Calculated properties

Task: estimate the G0W0@ωB97X-D3(BJ)//ωB97X-D3(BJ) result for gaseous InH(NH2)2 (name: diamidohydridoindium) (remark: not checked against measurements).
Answer: vertical ionization energy from occupied level 8 (counted from the HOMO, degenerate levels as one) 24.3 eV and vertical ionization energy from occupied level 9 (counted from the HOMO, degenerate levels as one) 26.0 eV

Task: estimate the G0W0@ωB97X-D3(BJ)//ωB97X-D3(BJ) result for gaseous Al(allyl)3 (name: tris(allyl)aluminium) (remark: not checked against measurements).
Answer: vertical ionization energy from occupied level 8 (counted from the HOMO, degenerate levels as one) 14.0 eV, vertical ionization energy from occupied level 9 (counted from the HOMO, degenerate levels as one) 14.4 eV, vertical ionization energy from occupied level 10 (counted from the HOMO, degenerate levels as one) 14.9 eV, vertical ionization energy from occupied level 11 (counted from the HOMO, degenerate levels as one) 15.7 eV, vertical ionization energy from occupied level 12 (counted from the HOMO, degenerate levels as one) 16.5 eV and vertical ionization energy from occupied level 13 (counted from the HOMO, degenerate levels as one) 18.3 eV

Q: What does G0W0@ωB97X-D3(BJ)//ωB97X-D3(BJ) give for gaseous AlMe2(OMe) (name: methoxodimethylaluminium) (remark: not checked against measurements)?
A: The vertical ionization energy from occupied level 8 (counted from the HOMO, degenerate levels as one) is 15.3 eV, the vertical ionization energy from occupied level 9 (counted from the HOMO, degenerate levels as one) is 16.1 eV, the vertical ionization energy from occupied level 10 (counted from the HOMO, degenerate levels as one) is 21.9 eV, the vertical ionization energy from occupied level 11 (counted from the HOMO, degenerate levels as one) is 22.0 eV and the vertical ionization energy from occupied level 12 (counted from the HOMO, degenerate levels as one) is 30.3 eV.

Q: What does G0W0@ωB97X-D3(BJ)//ωB97X-D3(BJ) give for gaseous ZnFI (name: fluoroiodozinc) (remark: not checked against measurements)?
A: The vertical ionization energy from occupied level 8 (counted from the HOMO, degenerate levels as one) is 34.9 eV.

Q: What does G0W0@ωB97X-D3(BJ)//ωB97X-D3(BJ) give for gaseous Me2S (name: dimethyl sulfide) (remark: not checked against measurements)?
A: The vertical ionization energy from occupied level 8 (counted from the HOMO, degenerate levels as one) is 23.0 eV and the vertical ionization energy from occupied level 9 (counted from the HOMO, degenerate levels as one) is 25.1 eV.

Q: What does G0W0@ωB97X-D3(BJ)//ωB97X-D3(BJ) give for gaseous InH2(NiPr2) (name: (diisopropylamido)dihydridoindium) (remark: not checked against measurements)?
A: The vertical ionization energy from occupied level 8 (counted from the HOMO, degenerate levels as one) is 13.6 eV, the vertical ionization energy from occupied level 9 (counted from the HOMO, degenerate levels as one) is 14.0 eV, the vertical ionization energy from occupied level 10 (counted from the HOMO, degenerate levels as one) is 14.4 eV, the vertical ionization energy from occupied level 11 (counted from the HOMO, degenerate levels as one) is 14.7 eV, the vertical ionization energy from occupied level 12 (counted from the HOMO, degenerate levels as one) is 15.4 eV and the vertical ionization energy from occupied level 13 (counted from the HOMO, degenerate levels as one) is 16.4 eV.

Q: What does G0W0@ωB97X-D3(BJ)//ωB97X-D3(BJ) give for gaseous Bi(OH)3 (name: trihydroxobismuth) (remark: not checked against measurements)?
A: The vertical ionization energy from occupied level 8 (counted from the HOMO, degenerate levels as one) is 29.9 eV and the vertical ionization energy from occupied level 9 (counted from the HOMO, degenerate levels as one) is 30.7 eV.